DFT results

We ran r2SCAN on HSE06 geometries on the gallium-vacancy pair (Ga_Al–V_O) in theta-aluminum(III) oxide [C2/m, #12] (charge -1, spin 1/2, on the Al site with 4 O at a mean 1.77 Å and the O site with 3 Al at a mean 1.79 Å, about C1 symmetry, nucleus: O with 2 Al at 1.80 to 1.84 Å and 1 Ga at 1.91 Å, 4.36 Å from the atom with the most spin) (remark: in a test radical the isotropic part was over 25% off the all-electron value) and found that its isotropic ¹⁷O hyperfine coupling a is -64.3 MHz and its axial ¹⁷O hyperfine coupling b (A∥ = a + 2b) is -6.44 MHz.
We ran HSE06 on the beryllium-oxygen pair (Be_Si–O_i) in 4H-carborundum (global-minimum configuration found for each charge state) (remark: not checked against measurements) and found that its lowest principal value of the elastic dipole (positive if it expands the crystal) (charge -2, Fermi level at the valence band top) is 0.6 eV, its middle principal value of the elastic dipole (positive if it expands the crystal) (charge -2, Fermi level at the valence band top) is 5.4 eV and its highest principal value of the elastic dipole (positive if it expands the crystal) (charge -2, Fermi level at the valence band top) is 27.2 eV.
We ran rev-vdW-DF2 on the band of the bend of OH bonded to Ga (5 modes per cell) at the reacting site before the step O-H* + MoO2Cl2 → O-MoO2Cl* + HCl on GaAs(110) fully covered with Ga–OH and As–H groups (one adsorbate per top-layer Ga or As) (A_cell = 1.4 nm²) (remark: not checked against measurements) and found that its infrared intensity (per cell, field normal to the surface) is 77 km/mol.
When an ordered monolayer of the carboxylic acid C12H24O3 (R-COOH → RCOO* + H*, R = 11-hydroxyundecyl, H* on a surface anion) on bare rutile SnO2(110) (2.33 molecules per nm², 1 per cell) is calculated with BEEF-vdW on rev-vdW-DF2 geometries (remark: not checked against measurements; sensitive to the slab's thickness), the reaction energy per molecule (from the uncoated surface and the gas, negative if favourable) is -2.99 eV.
When Te on Ge's site at the perfect screw dislocation in Ge [Fd-3m] (Burgers vector 1/2⟨110⟩, line along ⟨110⟩, core structure: glide set, reconstructed with a double period, one defect per 16.1 Å of line) is calculated with HSE06 on r2SCAN geometries (remark: not checked against measurements; an electronic state is unsure), the most stable charge state (at the core, Fermi level 48% of the way up the gap) is 0.00 e, the most stable charge state (in the bulk, Fermi level 48% of the way up the gap) is 2 e, the transition level above the bulk valence band (+1/0, at the core) is 0.22 eV and the transition level above the bulk valence band (+2/+1, in the bulk) is 0.60 eV.
When an interstitial copper atom (Cu_i) in luzonite-type Ga3AlAs4 (ordered structure, atoms exchanged with the bulk elements) is calculated with rev-vdW-DF2 with HSE06 band edges (remark: a lower state may be missing; not checked against measurements), the formation energy with Fermi level in mid gap is 1.59 eV and the most stable charge with Fermi level in mid gap is 1 e.
When the band of the Cu-O stretch of O bonded to Cu and Mo (one mode per cell) at the reacting site after the step MoO2Cl2 → MoO2Cl* + Cl* on bare Cu(100) (1.0 nm² cell) is calculated with rev-vdW-DF2 (remark: such values missed their lab check in r2SCAN+rVV10; the product may have lower forms), the harmonic wavenumber is 288 cm-1.
We ran ωB97X-D3(BJ) on gaseous YCl2(NEt2)⁻ (doublet, rearranged, anion of: dichloro(diethylamido)yttrium) and found that its zero-point energy is 3.807 eV.
We ran PBEsol at r2SCAN's lattice on the boron-nitrogen pair (B_Ga–N_i) in hexagonal gallium mononitride (charge -1, Cs symmetry, local vibrational mode: the 2nd highest of 10, shared by the defect's N and B) and found that its harmonic wavenumber is 894 cm-1.
We ran r2SCAN ΔSCF on an In atom (neighbours O at 2.04, 2.05, 2.09, 2.17 and 2.24 Å; nearest metal Ga at 3.06 Å; 2.64 Å from the defect) at interstitial H (charge +1; as a hydroxyl; nearest metals Ga at 2.4 Å, Zn at 2.5 Å, In at 2.6 Å, In at 3.1 Å and Zn at 3.1 Å) in amorphous InGaZnO4 (cooled at 3 K/ps) (remark: not checked against measurements; a learned potential made the glass; without the cell's charged background, about 0.2 eV higher per unit of positive charge) and found that its core-level In 3d binding-energy shift (relative to its element's mean in the defect-free film) is 0.00 eV.
We ran DD-RSH-CAM on an interstitial phosphorus atom (P_i) in silicon carbodiimide nitride (Si2CN4) [Aea2, #41] and found that its distance from the P atom to its nearest neighbour, C (charge -3) is 1.86 Å.
When an O atom (bonded to 1 Ga and 2 Zn; 3.84 Å from the defect) at an O vacancy (charge 0; the missing O was bonded to 4 Zn; nearest metals Zn at 1.7 Å, Zn at 1.8 Å, Zn at 2.0 Å, Zn at 3.1 Å and Zn at 3.3 Å) in amorphous Ga-Zn-O with Ga:Zn = 1:2 is calculated with r2SCAN (remark: not checked against measurements; a learned potential made the glass; with the core hole its sign may differ), the initial-state O 1s binding-energy shift (relative to its element's mean in the defect-free film) is 0.10 eV and the initial-state O 1s binding-energy shift (relative to the same atom without the defect) is -0.21 eV.